Simulation summary

* fluorinated wurtzite ZnO(10-10), with 11.9 F per nm², surface Zn atom (bonded to 3 F and O; 1.4 Å below the surface's top heavy atom; one of 4 alike): r2SCAN+rVV10 (remark: the surface is metastable, as it has a lower form) minimum bond distance r_min(Zn–F) 1.92 angstrom, longest Zn-F bond distance 2.08 angstrom, length of the Zn–O bond 2.01 angstrom